First-principles data

Task: estimate the r2SCAN+rVV10 result for the (1 0 0) facet of ordered Sb2Te0.5Se2.5 (C2/m).
Answer: ionization energy 5.4 eV